Computed values

p(2×2) asymmetric-dimer phase of bare Si(100), band of the wag of CH2 bonded to C and N (mixed with the umbrella of CH3 bonded to C; 3 modes per cell) at the reacting site after the step Hf(NEtMe)4 → Hf(NEtMe)3* + NEtMe*, A_cell = 1.2 nm²
functional: DFT (PBEsol)
remark: the product may have lower forms
intensity-weighted ⟨ν̃_harm⟩: 1317 1/cm

Si3N4, recoil event initiated on the silicon sublattice, one simulation in a β-Si3N4-type supercell of 182 atoms at 0 K, 35.7 eV transferred to an atom bound to 4 nitrogen atoms, directed roughly 3° off [10-10] and 51° off the direction of a bonded atom, along a line passing 1.1 Å from the silicon atom 2.8 Å further on
functional: RPBE on r2SCAN geometries
remark: not checked against measurements
E_stored (relaxed defect configuration): 13.14 eV

Ta3N5 in Cmcm, Fe_Ta, at the 4c position, 6 × N at ⟨d⟩ = 2.08 Å
functional: r2SCAN meta-GGA
nearest-neighbor Fe-N distance (charge state +4): 1.91 angstrom
displacement of Fe from the lattice site in charge state +4: 0.38 angstrom
nearest-neighbor Fe-N distance (charge state -3): 2.01 angstrom
displacement of Fe from the lattice site in charge state -3: 0.08 angstrom

amorphous InGaZnO4, O atom (bonded to 3 In and 1 Ga; 3.47 Å from the defect) at interstitial H (charge +1; as a hydroxyl; nearest metals In at 2.5 Å, In at 2.7 Å, Ga at 2.7 Å, Ga at 2.9 Å and In at 3.1 Å)
functional: r2SCAN meta-GGA
remark: such values missed their lab check; a learned potential made the glass
¹⁷O quadrupole coupling C_Q (eQV_zz/h): -2.48 MHz
asymmetry parameter η of the electric field gradient tensor: 0.71

cluster of 4 Sb atoms on graphene, most stable structure located, not reacted with the substrate
functional: DFT (PBEsol)
remark: the same calculation in r2SCAN+rVV10 missed its lab check
energy gain per atom on clustering of isolated adatoms (positive if clustering is favorable): 2.61 eV
binding energy of one atom to the rest of the adsorbed cluster, relative to an isolated adatom (positive if bound): 4.31 eV
average binding energy per atom of the supported cluster, free-atom reference (positive = bound): 2.65 eV
energy to split into supported clusters of 2 and 2 atoms: 3.42 eV

the intermediate in the aqueous oxidation of the Si-Si bond of Si(SiH3)(CH3)(OH)-SiH3 (a cluster model of silicon with carbon) by HO2⁻, 3 further explicit waters, etchant at 1 mol/L, multistep oxidation; at this point: adduct
functional: ωB97M-V/SMD//B3LYP-D4
Wiberg bond index of the Si–Si bond to the leaving group: 0.85
charge of the central Si in Knizia's intrinsic atomic orbital scheme: 1.08 e
IAO charge on the leaving Si: 0.25 e

LuSi in Cmcm, Lu on Si's site paired with interstitial Si, lowest such form found
functional: r2SCAN + dilute-defect thermodynamics with r2SCAN vibrations
remark: not checked against measurements
log10 of the equilibrium defect concentration per lattice site at 400 °C in the stoichiometric crystal: -47.6
log₁₀ of the thermal-equilibrium defect concentration per lattice site at 400 °C for an 0.2 at.% Lu excess: -34.9
log₁₀ of the thermal-equilibrium defect concentration per lattice site at 400 °C for an 0.2 at.% Si excess: -56.2

an interstitial O2 molecule in amorphous In-Zn oxide (In:Zn = 1:2), at a site beside a void where it rests at charge 0 as a triplet O2 molecule, with O bonded to no metal, and O bonded to no metal
functional: HISS
remark: a learned potential made the glass; not checked against measurements, and a related check on crystals missed; one site in one model
E_CBM - E(0/-2): 1.03 eV
E_CBM - E(0/-1): 0.92 eV
E_CBM - E(-1/-2): 1.14 eV

HfO2 in the tetragonal P42/nmc phase with 3.12% yttrium and 3.12% tantalum substitution on the cation sublattice, zero stress, one Hf30YTaO64 special quasirandom structure (SQS)
functional: DFT-LDA
remark: the same calculation in r2SCAN+rVV10 missed its lab check; the cell is held, and may deform if free
mean strain-clamped static permittivity, electronic plus ionic: 61.0
lowest principal clamped static permittivity ε^S: 19.1
intermediate principal static dielectric constant at constant strain: 77.5
highest principal static k value at fixed strain: 86.5

methylated amorphous SiO2 (a model of SiOCH), with 2.8 Si-CH3 and 1.4 OH per nm², reaction RuCpEt(CO)2 → Ru(C5H5)Et(CO)* + CO (RuCpEt(CO)2 = dicarbonyl(cyclopentadienyl)(ethyl)ruthenium) at a full inhibitor layer of acetic acid (bound by AcOH + OH* → C2H3O2* + H2O; 0.7 per nm²), 1.45 nm² cell, gas at 10 Pa
functional: transition-state theory on HSE06-D3(BJ)//r2SCAN+rVV10
remark: not checked against measurements; from a constrained structure, not a true saddle; one patch of a glass that a learned potential made; the slab may have a lower form; with estimated vibrations
log10 of the surface reaction rate constant relative to the adsorbed state, k in s⁻¹, T = 250 °C: -9.6

antiferrodistortive TiSrO3, Cu_Ti, charge -2, spin 1/2, about C1 symmetry, nucleus: Ti with 6 O at 1.80 to 2.06 Å, 3.86 Å from the atom with the most spin
functional: r2SCAN on HSE06 geometries
remark: some of the distortion may be the host's own
atomic spin population (Voronoi partitioning): 0.003 electrons

dissociation of adsorbed CH3OH into adsorbed CH2OH and H on Ru(10-11)
functional: optB88-vdW//rev-vdW-DF2
remark: not checked against measurements
reaction energy with each species adsorbed separately: -0.29 eV

ordered Sc0.125Al0.875N in Cm, Fe_i, ordered alloy, chemical potentials referenced to the elemental phases
functional: HSE06 hybrid DFT
remark: a lower state may be missing; a hybrid suits this metal reservoir poorly; not checked against measurements
ΔH_f (E_F = E_VBM + E_g/2): 3.97 eV
stable charge state q at midgap E_F: 1 e
formation energy in the +3 charge state with the Fermi level at the valence band maximum: -1.82 eV
formation energy in the +2 charge state with the Fermi level at the valence band maximum: -1.03 eV
formation energy in the +1 charge state with the Fermi level at the valence band maximum: 1.29 eV
formation energy in the 0 charge state with the Fermi level at the valence band maximum: 5.49 eV

adsorbate-free W(110), O atom (bonded to H and C, and to W of the surface) of intact adsorbed BuOH, coverage 0.88 × 10¹⁴ cm⁻²
functional: RPBE ΔSCF on r2SCAN+rVV10 geometries
remark: not checked against measurements
core-level O 1s binding-energy shift (relative to O bonded to H and C in gaseous BuOH, after adding the adsorbate-free surface's work function): -0.42 eV

Ir(CH2CHCH2)(CH2CHCH) on the (111) surface of iridium
functional: rev-vdW-DF2
remark: this method missed its lab check
ΔE_f (vs. Ir(s), CH4(g), H2(g)): 4.80 eV

monoclinic (P21/c) HfO2 where Y and Sc occupy 6.25% and 6.25% of the cation sites and compensating vacancies occupy 3.12% of the O sites, zero stress, one Hf28Y2Sc2O62 special quasirandom structure (SQS)
functional: DFT (PBEsol)
remark: not checked against measurements
total energy difference with respect to the polar Pca2_1 polymorph: -49.6 meV per formula unit